First-principles data

| Formula | Space group | System | measured | Method | Result |
|---|---|---|---|---|---|
| Cu₁₀HgZn₄Ge₅Te₂₀ | I4̄, no. 82 | temperature: 300 | - | Boltzmann equation in PET-MAD, on a structure that the potential relaxed and DFT didn't | four-phonon scattering rate normalized to the total rate for heat-carrying phonons at 300 K (BTE with MLP force constants) 12.9 %; Λ50 at 300 K (phonon BTE, MLIP) 117.0 nm; phonon thermal conductivity along a at 300 K from the BTE with MLIP force constants 3.71 W/m·K; MLIP-BTE κl ∥ b at 300 K 3.71 W/m·K; lattice contribution to the c-axis thermal conductivity at 300 K from Boltzmann transport theory with a machine learning potential (MLP) 3.64 W/m·K |
| Mg7NiO8 | Fm-3m | temperature: 300, grain: 20 | - | Boltzmann equation in PET-OMat, on a structure that the potential relaxed and DFT didn't | four-phonon scattering rate normalized to the total rate for heat-carrying phonons at 300 K (BTE with MLP force constants) 6.4 %; Λ50 at 300 K (phonon BTE, MLIP) 47.7 nm; phonon thermal conductivity along a at 300 K from the BTE with MLIP force constants 21.79 W/m·K; MLIP-BTE κl ∥ b at 300 K 21.79 W/m·K; lattice contribution to the c-axis thermal conductivity at 300 K from Boltzmann transport theory with a machine learning potential (MLP) 21.79 W/m·K; κl,avg (grain size 20 nm, 300 K, MLIP-BTE) 8.76 W/m·K |
| zinc silicon arsenide (ZnSiAs₂) | P4̄m2, no. 115 | temperature: 300 | ZnSiAs2 (I-42d): thermal conductivity = 0.14 W/(cm K) (300 K) | Boltzmann equation in PET-MAD, on a structure that the potential relaxed and DFT didn't | four-phonon scattering rate normalized to the total rate for heat-carrying phonons at 300 K (BTE with MLP force constants) 10.9 %; Λ50 at 300 K (phonon BTE, MLIP) 198.7 nm; phonon thermal conductivity along a at 300 K from the BTE with MLIP force constants 32.98 W/m·K; MLIP-BTE κl ∥ b at 300 K 32.98 W/m·K; lattice contribution to the c-axis thermal conductivity at 300 K from Boltzmann transport theory with a machine learning potential (MLP) 26.93 W/m·K |
| Mg5Se3S2 | I4/m | temperature: 300 | - | Boltzmann equation in PET-MAD, on a structure that the potential relaxed and DFT didn't | four-phonon scattering rate normalized to the total rate for heat-carrying phonons at 300 K (BTE with MLP force constants) 9.3 %; Λ50 at 300 K (phonon BTE, MLIP) 94.5 nm; phonon thermal conductivity along a at 300 K from the BTE with MLIP force constants 3.71 W/m·K; MLIP-BTE κl ∥ b at 300 K 3.71 W/m·K; lattice contribution to the c-axis thermal conductivity at 300 K from Boltzmann transport theory with a machine learning potential (MLP) 4.44 W/m·K |
| Mg₁₃HgSi₇ | R3, no. 146 | temperature: 300 | - | Boltzmann equation in PET-MAD, on a structure that the potential relaxed and DFT didn't | four-phonon scattering rate normalized to the total rate for heat-carrying phonons at 300 K (BTE with MLP force constants) 6.7 %; Λ50 at 300 K (phonon BTE, MLIP) 4.5 nm; phonon thermal conductivity along a at 300 K from the BTE with MLIP force constants 1.78 W/m·K; MLIP-BTE κl ∥ b at 300 K 1.78 W/m·K; lattice contribution to the c-axis thermal conductivity at 300 K from Boltzmann transport theory with a machine learning potential (MLP) 2.31 W/m·K |
| Mg18Se5S13 | R3m | temperature: 300 | - | Boltzmann equation in PET-MAD, on a structure that the potential relaxed and DFT didn't | four-phonon scattering rate normalized to the total rate for heat-carrying phonons at 300 K (BTE with MLP force constants) 8.6 %; Λ50 at 300 K (phonon BTE, MLIP) 147.1 nm; phonon thermal conductivity along a at 300 K from the BTE with MLIP force constants 8.99 W/m·K; MLIP-BTE κl ∥ b at 300 K 8.99 W/m·K; lattice contribution to the c-axis thermal conductivity at 300 K from Boltzmann transport theory with a machine learning potential (MLP) 9.71 W/m·K |
| TlBaLaSc2Se2S4 | Cc | temperature: 300 | - | Boltzmann equation in PET-MAD, on a structure that the potential relaxed and DFT didn't | four-phonon scattering rate normalized to the total rate for heat-carrying phonons at 300 K (BTE with MLP force constants) 15.5 %; Λ50 at 300 K (phonon BTE, MLIP) 10.3 nm; phonon thermal conductivity along a at 300 K from the BTE with MLIP force constants 0.55 W/m·K; lattice contribution to the c-axis thermal conductivity at 300 K from Boltzmann transport theory with a machine learning potential (MLP) 0.66 W/m·K |
| K₃NaGa₄O₈ | Pca2₁, no. 29 | temperature: 300 | - | Boltzmann equation in PET-MAD, on a structure that the potential relaxed and DFT didn't | four-phonon scattering rate normalized to the total rate for heat-carrying phonons at 300 K (BTE with MLP force constants) 16.0 %; Λ50 at 300 K (phonon BTE, MLIP) 6.0 nm; phonon thermal conductivity along a at 300 K from the BTE with MLIP force constants 1.13 W/m·K; MLIP-BTE κl ∥ b at 300 K 1.02 W/m·K; lattice contribution to the c-axis thermal conductivity at 300 K from Boltzmann transport theory with a machine learning potential (MLP) 1.39 W/m·K |